Simulation summary

HSE06 on r2SCAN+rVV10 geometries run on P21/c monoclinic phase of ZrO2 with Mg dopants at 3.12% of cation sites and charge-neutralizing O vacancies at 1.56% of sites, clamped to the polar phase's (111) plane at 0% biaxial strain, in its own lowest orientation, one quasi-random Zr31MgO63 cell (remark: not checked against measurements; the monoclinic phase is strongly distorted) finished: computed band gap (counting any defect levels) = 5.4 eV
HSE06 hybrid DFT run on oxygen vacancy near the a-SiO2/a-InGaZnO4 interface (model 2), 1.3 Å into the amorphous InGaZnO4 from interface 2, at a site bonded to 2 In + 1 Zn (remark: one site in one model; shallow levels aren't counted; a lower structure may be missing) finished: stable charge across the gap of amorphous InGaZnO4 = 2 e
r2SCAN meta-GGA run on Cl on O's site in amorphous In-Ga oxide (In:Ga = 1:2), at an O site originally bonded to Ga at 1.88 Å, Ga at 1.94 Å, Ga at 2.03 Å, Ga at 2.07 Å, Fermi level at the conduction band minimum, against ½Cl2 and ½O2 (remark: a learned potential made the glass; not checked against measurements; one site in one model; includes a lasting rearrangement of the glass) finished: formation energy (charge +1) = 2.97 eV, formation energy (charge -1) = 4.43 eV
r2SCAN+rVV10 run on Si(111) with one F on each top Si atom, etch step (*Si)SiF3 + F2(g) → *SiF + SiF4(g) (F2 breaking the last Si-Si back bond; once the site has reacted with 2 F2), 1.15 nm² cell (remark: this method missed its lab check on barriers; a higher saddle may lie on the way; a lower path may exist; an adsorbed atom starts beneath the surface; other bonds change too; the etchant has already bound at the start; the saddle covers only part of the step; the saddle may be that of another motion) finished: reverse barrier (from the adsorbed products) = 7.31 eV
r2SCAN meta-GGA run on Σ3 [1-10]((55-1)/(117)) asymmetric tilt GB of fcc Ag (remark: not checked against measurements) finished: work of cleaving the perfect crystal on the boundary's planes = 2.14 J/m²
r2SCAN+rVV10 run on SiO2(0001) (α-quartz, 9.7 geminal silanols/nm²), B atom (bonded to 3 F, and to O of the surface) of intact adsorbed BF3, coverage 0.70 per nm² finished: shortest bond length B-F = 1.34 Å, longest bond length B-F = 1.39 Å, bond length B-O (to the surface) = 1.62 Å, height above the adsorbate-free surface's top heavy atom = 1.4 Å
HSE06-D3//r2SCAN+rVV10 run on iPrOH adsorbed on bare α-Al2O3(0001), coverage 0.73 per nm², intact finished: adsorption energy (negative if bound) = -1.87 eV
HSE06 (relaxed in HSE06) run on N on O's site in amorphous In-Ga-Zn oxide (In:Ga:Zn = 1:1:4), at an O site originally bonded to Ga at 1.84 Å, Ga at 1.88 Å, Zn at 2.02 Å, Zn at 2.25 Å (remark: a learned potential made the glass; not checked against measurements, and a related check on crystals missed; one site in one model; includes a lasting rearrangement of the glass) finished: transition level below conduction band (0/-1) = 1.04 eV, transition level above valence band (+1/-1) = 1.69 eV, transition level above valence band (0/-1) = 1.39 eV
ωB97M-V//ωB97X-D3(BJ) run on gas-phase dissociative ionization e⁻ + TeH(SiMe3) → TeH + SiMe3⁺ + 2 e⁻ (remark: not checked against measurements) finished: thermochemical threshold energy at 0 K = 8.99 eV
RPBE on rescaled rev-vdW-DF2 geometries run on one As atom filling a single Ni vacancy 0.3 Å beneath the Ni/Si-terminated (111) facet of NiSi, axes b < a < c, As relaxes off the site (remark: the same calculation in rev-vdW-DF2 missed its lab check on pure metals; reference state: metastable, as a structure with a displaced host atom lies over 1 eV lower) finished: segregation energy (from the like site 4.0 Å deep, negative if this site is favored) = -2.83 eV
ωB97M-V/SMD//B3LYP-D4 with 12 explicit outer waters run on ligand exchange reaction [Ni(NH3)4(H2O)2]²⁺ + NH3 → [Ni(NH3)5(H2O)]²⁺ + H2O in water (remark: this method missed its lab check; the method's mean absolute error on like measurements is 1.8 log units) finished: log10 of the binding constant at 25 °C = 3.8, standard Gibbs energy of reaction at 25 °C = -21.6 kJ/mol
r2SCAN+rVV10 run on pristine (100) surface of TiN, reaction BuNH2 → C4H10N* + H* (by C-H scission, on the surface's metal atoms; BuNH2 = butylamine), 1.16 nm² cell (remark: this method missed its lab check on barriers) finished: activation barrier (from the adsorbed state) = 1.76 eV, transition-state energy (relative to the separated reactants) = 0.42 eV
optB86b-vdW on r2SCAN geometries run on TaSi2 (tantalum silicide) (space group P6_222, #180), Au atom occupying a Ta lattice site (remark: not checked against measurements) finished: solution energy (against bulk Au and bulk Ta) = 3.59 eV
RPBE//rev-vdW-DF2 run on BF* dissociation to B* and F* on the W(110) surface finished: activation barrier from the adsorbed reactant = 1.47 eV
RPBE//rev-vdW-DF2 run on SiH3N(CH3)2(ads) → SiH2N(CH3)2(ads) + H(ads) on MoSi2(112) (tetragonal, Si termination, O precoverage 12.1 nm⁻²), 1.24 nm² cell (remark: the layer has a lower arrangement that the search missed; the surface itself rearranges; may include a further rebuilding of the surface; it binds differently on the clean surface) finished: energy of the transition state less that on the clean surface, both relative to the gas = 0.67 eV
r2SCAN + SOC run on Mo5As4 (molybdenum arsenide) (space group I4/m, #87), r2SCAN structure finished: ballistic conductance per area (across the (001) plane) = 0.605 ×10¹⁵ S/m², ballistic conductance per area (across the (100) plane) = 0.253 ×10¹⁵ S/m², ballistic conductance per area (across the (110) plane) = 0.252 ×10¹⁵ S/m², ballistic conductance per area (across the (101) plane) = 0.582 ×10¹⁵ S/m², ballistic conductance per area (across the (111) plane) = 0.561 ×10¹⁵ S/m²